{"formula": "Rb2TiCl4Br2", "sg": "I4/mmm", "case": "(100) surface, 10.7 Å film", "xc": "DFT-LDA", "electron affinity [eV]": 5.04}
{"formula": "Ga2Se5", "sg": "C2/m", "case": "2D form, number of layers: 1", "xc": "r2SCAN+D3(BJ)", "electron affinity [eV]": 3.89}
{"formula": "LaSeCl", "sg": "Pnma", "case": "(100) surface, 15.0 Å film", "xc": "TASK", "electron affinity [eV]": 3.74}
{"formula": "FrK2CrO4", "sg": "I-42m", "case": "(100) surface, 12.7 Å film", "xc": "hybrid DFT (HSE06)", "electron affinity [eV]": 2.22}
{"formula": "V2CdBr6", "case": "2D form", "xc": "HSE06+SOC", "electron affinity [eV]": 3.02}
{"formula": "NaAg2Cl3(100) slab", "sg": "I4/mmm", "case": "5.8-Å-thick slab", "xc": "r2SCAN+D4", "electron affinity [eV]": 3.50}
{"formula": "BaAgBi(11-20) slab", "sg": "P63/mmc", "case": "4.9-Å-thick slab", "xc": "DFT (PBEsol)", "electron affinity [eV]": 2.89}
{"formula": "Cs2CaClI3(100) slab", "sg": "Immm", "case": "10.7-Å-thick slab", "xc": "mBEEF", "electron affinity [eV]": 1.44}
{"formula": "Cs2KI3(11-20) slab", "sg": "P-3m1", "case": "5.2-Å-thick slab", "xc": "DFT (r2SCAN)", "electron affinity [eV]": 1.15}
{"formula": "RbNa2H3(100) slab", "sg": "Immm", "case": "7.6-Å-thick slab", "xc": "DFT (r2SCAN)", "electron affinity [eV]": 0.73}
{"formula": "SrNiO3(10-10) slab", "sg": "P63mc", "case": "4.6-Å-thick slab", "xc": "SOGGA", "electron affinity [eV]": 2.70}
{"formula": "ordered Ba0.8Ca0.2Te(11-20) slab", "sg": "R-3m", "case": "7.2-Å-thick slab", "xc": "DFT (PBEsol)", "electron affinity [eV]": 2.75}
{"formula": "Cs2NaVO4", "sg": "P21/m", "case": "(010) surface, 12.3 Å film", "xc": "DFT (PBEsol)", "electron affinity [eV]": 1.51}
{"formula": "Ag2CdI4", "sg": "I-42m", "case": "(101) surface, 5.7 Å film", "xc": "hybrid DFT (HSE06)", "electron affinity [eV]": 3.15}
{"formula": "MgLuAlO4(11-20) slab", "sg": "R3m", "case": "5.0-Å-thick slab", "xc": "hybrid DFT (HSE06)", "electron affinity [eV]": 1.71}
{"formula": "Pb4CdSTe4(11-20) slab", "sg": "R-3m", "case": "4.4-Å-thick slab", "xc": "hybrid DFT (HSE06)", "electron affinity [eV]": 3.38}
{"formula": "K2PdNiH6(11-20) slab", "sg": "P-3m1", "case": "5.6-Å-thick slab", "xc": "DFT (PBEsol)", "electron affinity [eV]": 1.92}
{"formula": "YSiO", "sg": "R-3m", "case": "(11-20) surface, 3.8 Å film", "xc": "hybrid DFT (HSE06)", "electron affinity [eV]": 2.99}
{"formula": "Ga2TeSe", "sg": "Pnma", "case": "sheet, 2 layers", "xc": "r2SCAN+rVV10", "electron affinity [eV]": 3.89}
{"formula": "Mg2La2Sb2N(100) slab", "sg": "I4/mmm", "case": "9.1-Å-thick slab", "xc": "hybrid DFT (HSE06)", "electron affinity [eV]": 3.27}
{"formula": "SrTa2O6(11-20) slab", "sg": "P-31m", "case": "10.6-Å-thick slab", "xc": "DFT (PBEsol)", "electron affinity [eV]": 3.49}
{"formula": "ordered In0.8Al0.2P0.2As0.8(100) slab", "sg": "I-4m2", "case": "4.2-Å-thick slab", "xc": "DFT-LDA", "electron affinity [eV]": 3.88}
{"formula": "BaMgAsF", "case": "thin (100)-oriented layer, roughly 11 angstroms thick, using the ordered phase's crystallographic axes, outermost arsenic atoms replaced by antimony", "xc": "HLE16", "electron affinity [eV]": 2.75}
{"formula": "Sr4SbTe2Cl(100) slab", "sg": "I4/mmm", "case": "16.3-Å-thick slab", "xc": "DFT (PBEsol)", "electron affinity [eV]": 2.67}